## Mg₃IrCu in Cmcm, orthorhombic
DFT-r2SCAN results
unscreened Drude ħω_p: 5.39 eV
smallest principal value of unscreened ħω_p: 4.75 eV
lowest plasmon energy ħω_pl: 14.17 eV
−ε′/ε″ (633 nm): 0.73
solar absorptance α_s (opaque): 31 %
T_vis of a 10 nm film: 33 %

## Ti₃VN in Pm3̄m, cubic
DFT-r2SCAN results
electric field gradient V_zz at Ti: -7.20 ×10²¹ V/m²
titanium electric field gradient (EFG) asymmetry parameter: 0.00
absolute value of eQV_zz/h at the titanium nucleus: 43.0 MHz
Ti NQR frequency ν_NQR (highest line): 9.21 MHz
electric field gradient V_zz at V: 0.00 ×10²¹ V/m²
electric field gradient V_zz at N: 0.00 ×10²¹ V/m²

## FeGaCl₆ in Cm, monoclinic
DFT-HSE06 results
calculated minimum direct band gap: 3.37 eV

## Ca₈InSn₂ in C2/m, monoclinic
DFT-r2SCAN results
Ca 3d partial density of states at the Fermi level per eV per Ca atom: 0.41
In 5s partial density of states at the Fermi level per eV per In atom: 0.020
In 5p partial density of states at the Fermi level per eV per In atom: 0.23
Sn 5s partial density of states at the Fermi level per eV per Sn atom: 0.014
Sn 5p partial density of states at the Fermi level per eV per Sn atom: 0.10

## CsIn₂Sn₂Cl₇ in Imm2, orthorhombic
r²SCAN+rVV10 results
energy above the hull (EAH): 104 meV per atom
cohesive energy E_c: 3.15 eV atom⁻¹
D_calc: 3.57 g/cc
ΔH_f (incl. SOC): -1.293 eV atom⁻¹

## NbNi₄Ag in F4̄3m, cubic
DFT-r2SCAN results
unscreened Drude ħω_p: 2.34 eV
lowest plasmon energy ħω_pl: 9.08 eV
−ε′/ε″ (633 nm): 0.22
solar absorptance α_s (opaque): 36 %
T_vis of a 10 nm film: 19 %
average interband ε₂ between 800 and 2500 nm: 69

## ScZrCS in P3̄m1, trigonal
DFT-r2SCAN results
V/N: 15.4 Å³/atom

## Y₄AuBiSe₂ in P2/m, monoclinic
r²SCAN+rVV10 results
worst-axis ρ_0λ: 37.4 ×10⁻¹⁶ Ω m²

## La₃RhIrPtSn₃ in P6̄, hexagonal
DFT-r2SCAN results
Ir 5d orbital occupancy per atom: 8.1
barycentre of the filled part of the Ir 5d band referenced to the Fermi energy: -2.24 eV
Pt 5d orbital occupancy per atom: 9.0
barycentre of the filled part of the Pt 5d band referenced to the Fermi energy: -3.24 eV
Sn 5s orbital occupancy per atom: 1.3
barycentre of the filled part of the Sn 5s band referenced to the Fermi energy: -7.48 eV

## Cs₃NdHo₂Se₆ in C2/m, monoclinic
r²SCAN+rVV10 shifted to the HSE06 gap results
remark: 4f levels left out
E_onset (direct absorption, α = 1/μm): 3.24 eV
calculated absorption threshold measured from the band-gap energy: 0.68 eV
E_onset (direct absorption, α = 10/μm): 3.34 eV
direct absorption coefficient at 589 nm: 0.00 per μm
maximum theoretical PV efficiency for a 0.5-micrometer-thick absorber (direct absorption only): 2.1 %

## Ti3VZn2 in Cmmm
DFT-r2SCAN results
average Ti Bader charge: 0.95 e
average V Bader charge: -0.56 e
average Zn Bader charge: -1.14 e

## La₃GaO₆ in Cmc2₁, orthorhombic
DFT-r2SCAN results
bulk modulus B_0: 124 GPa

## RbBiNiCl6 in P312
r²SCAN+U+rVV10 results
V/N: 30.4 Å³/atom

## Li₆CrCl₈ in I4/mmm, tetragonal
r²SCAN+U shifted to the HSE06 gap results
static index of refraction (electronic only): 1.70
high-frequency relative permittivity: 2.87
refractive index at 589 nm: 1.72
optical birefringence (λ → ∞): 0.015
birefringence Δn at 589 nm: 0.013
constringence: 37

## Ni3Pt in Cmmm
DFT-r2SCAN results
net magnetic moment μ: 0.69 μ_B/atom
experiment: Ni0.75Pt0.25 (alloy): saturation moment per atom = 0.44 μB

## KTlHgSnTe₄ in I222, orthorhombic
DFT-HSE06 results
calculated minimum direct band gap: 1.45 eV
calculated band gap with SOC: 1.11 eV
calculated minimum direct band gap with spin-orbit coupling: 1.19 eV